DFT results

crystal & symmetry & system & functional & remark & result \\
\hline
α-Al$_{2}$O$_{3}$ & - & P substitutional on O, in its lowest form at each charge & HSE06 & not checked against measurements & change in formation energy at a hydrostatic volume change of -1.5% (charge +1, Fermi level at the valence band top) 391 meV; change in formation energy at a hydrostatic volume change of +1.5% (charge +1, Fermi level at the valence band top) -388 meV; change in formation energy at -2% biaxial strain in the (001) plane (charge +1, Fermi level at the valence band top) 976 meV; change in formation energy at +2% biaxial strain in the (001) plane (charge +1, Fermi level at the valence band top) -765 meV; change in formation energy at -1% strain under uniaxial stress along [100] in the most favourable orientation (charge +1, Fermi level at the valence band top) 146 meV; change in formation energy at +1% strain under uniaxial stress along [100] in the most favourable orientation (charge +1, Fermi level at the valence band top) -153 meV \\
β-Si$_{3}$N$_{4}$ & - & silicon–nitrogen divacancy, in its lowest form at each charge & HSE06 & not checked against measurements & change in formation energy at a hydrostatic volume change of -1.5% (charge -1, Fermi level at the valence band top) -204 meV; change in formation energy at a hydrostatic volume change of +1.5% (charge -1, Fermi level at the valence band top) 170 meV; change in formation energy at -2% biaxial strain in the (001) plane (charge -1, Fermi level at the valence band top) -683 meV; change in formation energy at +2% biaxial strain in the (001) plane (charge -1, Fermi level at the valence band top) 411 meV; change in formation energy at -1% strain under uniaxial stress along [100] in the most favourable orientation (charge -1, Fermi level at the valence band top) -185 meV; change in formation energy at +1% strain under uniaxial stress along [100] in the most favourable orientation (charge -1, Fermi level at the valence band top) -5 meV \\
Si & - & Tc at a substitutional site, in its lowest form at each charge & HSE06 & - & change in formation energy at a hydrostatic volume change of -1.5% (charge +1, Fermi level at the valence band top) 28 meV; change in formation energy at a hydrostatic volume change of +1.5% (charge +1, Fermi level at the valence band top) -28 meV \\
α-quartz GeO2 & P3121 & Al on Ge's site, in its lowest form at each charge & HSE06 & the supercell may bias an open shell's anisotropy; not checked against measurements & change in formation energy at a hydrostatic volume change of -1.5% (charge 0) 14 meV; change in formation energy at a hydrostatic volume change of +1.5% (charge 0) -17 meV; change in formation energy at -2% biaxial strain in the (001) plane (charge 0) 38 meV; change in formation energy at +2% biaxial strain in the (001) plane (charge 0) -47 meV; change in formation energy at -1% strain under uniaxial stress along [100] in the most favourable orientation (charge 0) -2 meV; change in formation energy at +1% strain under uniaxial stress along [100] in the most favourable orientation (charge 0) -15 meV \\
ordered Hf$_{0.5}$Zr$_{0.5}$O$_{2}$ & Pc, No. 7 & complex formed by a F substitutional on O and a F substitutional on O, an ordered alloy, in its lowest form at each charge & HSE06 & the pair may not be bound; not checked against measurements & change in formation energy at a hydrostatic volume change of -1.5% (charge +2, Fermi level at the valence band top) 31 meV; change in formation energy at a hydrostatic volume change of +1.5% (charge +2, Fermi level at the valence band top) -45 meV; change in formation energy at -2% biaxial strain in the (001) plane (charge +2, Fermi level at the valence band top) 70 meV; change in formation energy at +2% biaxial strain in the (001) plane (charge +2, Fermi level at the valence band top) -101 meV; change in formation energy at -1% strain under uniaxial stress along [100] (charge +2, Fermi level at the valence band top) 55 meV; change in formation energy at +1% strain under uniaxial stress along [100] (charge +2, Fermi level at the valence band top) -53 meV \\
Nb & - & Ga at a substitutional site & PBEsol & this method makes the host too soft in shear; this method missed its lab check & change in formation energy at a hydrostatic volume change of -1.5% -55 meV; change in formation energy at a hydrostatic volume change of +1.5% 50 meV; change in formation energy at -2% biaxial strain in the (110) plane -46 meV; change in formation energy at +2% biaxial strain in the (110) plane 40 meV; change in formation energy at -1% strain under uniaxial stress along [100] -15 meV; change in formation energy at +1% strain under uniaxial stress along [100] 7 meV \\
InGaZnO$_{4}$ & P2/m, No. 10 & complex formed by a Li substitutional on Zn and an Al substitutional on Zn, with its cations ordered, in its lowest form at each charge & HSE06 & not checked against measurements & change in formation energy at a hydrostatic volume change of -1.5% (charge 0) -141 meV; change in formation energy at a hydrostatic volume change of +1.5% (charge 0) 128 meV; change in formation energy at -2% biaxial strain in the (001) plane (charge 0) -136 meV; change in formation energy at +2% biaxial strain in the (001) plane (charge 0) 93 meV; change in formation energy at -1% strain under uniaxial stress along [100] (charge 0) -23 meV; change in formation energy at +1% strain under uniaxial stress along [100] (charge 0) 22 meV \\
monoclinic HfO$_{2}$ & - & Cu substitutional on Hf, in its lowest form at each charge & HSE06 & the supercell may bias an open shell's anisotropy; not checked against measurements & change in formation energy at a hydrostatic volume change of -1.5% (charge -2, Fermi level at the valence band top) 63 meV; change in formation energy at a hydrostatic volume change of +1.5% (charge -2, Fermi level at the valence band top) -54 meV; change in formation energy at -2% biaxial strain in the (001) plane (charge -2, Fermi level at the valence band top) 299 meV; change in formation energy at +2% biaxial strain in the (001) plane (charge -2, Fermi level at the valence band top) -216 meV; change in formation energy at -1% strain under uniaxial stress along [100] (charge -2, Fermi level at the valence band top) 68 meV; change in formation energy at +1% strain under uniaxial stress along [100] (charge -2, Fermi level at the valence band top) -75 meV \\